Computed values

GaN (P63mc), N primary knock-on atom (PKA), wurtzite phase, 15.7 eV PKA bonded to 4 Ga, 192 atoms, T = 0 K, launched ~3° off [11-20] and 38° off the vector to a bonded neighbor, aimed to miss the N atom 3.2 Å ahead by 0.2 Å, one MD run | r²SCAN molecular dynamics | displacement of the primary knock-on atom from its lattice site at 26.91 fs 2.32 Å | displacement of the primary knock-on atom from its lattice site at 38.41 fs 2.52 Å | displacement of the primary knock-on atom from its lattice site at 59.07 fs 2.18 Å | displacement of the primary knock-on atom from its lattice site at 88.78 fs 2.52 Å | displacement of the primary knock-on atom from its lattice site at 130.89 fs 2.53 Å | displacement of the primary knock-on atom from its lattice site at 195.81 fs 2.33 Å
InGaZnO4, O primary knock-on atom (PKA), layered Ga/Zn-ordered structure (b < a < c), 1 Ga + 3 In bonded neighbours, 182-atom box, T = 0 K, kick tilted about 3° from [001], 56° off the nearest bond direction, miss distance 1.7 Å to the O atom 4.5 Å ahead, single 15.7 eV run | r²SCAN molecular dynamics (remark: may be off, as a trajectory didn't conserve energy well) | displacement of the primary knock-on atom from its lattice site at 27.37 fs 2.65 Å | displacement of the primary knock-on atom from its lattice site at 43.29 fs 3.33 Å | displacement of the primary knock-on atom from its lattice site at 63.42 fs 3.73 Å | displacement of the primary knock-on atom from its lattice site at 94.01 fs 3.79 Å | displacement of the primary knock-on atom from its lattice site at 139.01 fs 3.59 Å | displacement of the primary knock-on atom from its lattice site at 210.26 fs 4.39 Å
Sb2Te3, recoiling Te atom, tetradymite structure, bonded to 6 Sb, 140-atom cell at 0 K, at r2SCAN+rVV10's lattice, kicked along [0.07 -1 0.93 0.13], 47° from pointing at a bonded neighbour, on a line that passes 1.9 Å from the Te atom 4.0 Å ahead, one trajectory after a recoil of 13.1 eV | r²SCAN molecular dynamics | displacement of the primary knock-on atom from its lattice site at 881.9 fs 3.29 Å
BN (F-43m), N primary knock-on atom (PKA), PKA coordinated by 4 B, 184-atom supercell, 0 K, recoil about 3° off [100] and 52° from the direction to a bonded neighbor, impact parameter 0.2 Å with the N atom 3.6 Å ahead, single trajectory, PKA energy 29.7 eV | r²SCAN molecular dynamics | displacement of the primary knock-on atom from its lattice site at 26.95 fs 2.61 Å | displacement of the primary knock-on atom from its lattice site at 39.63 fs 3.02 Å | displacement of the primary knock-on atom from its lattice site at 58.65 fs 3.25 Å | displacement of the primary knock-on atom from its lattice site at 87.87 fs 2.73 Å | displacement of the primary knock-on atom from its lattice site at 131.21 fs 3.04 Å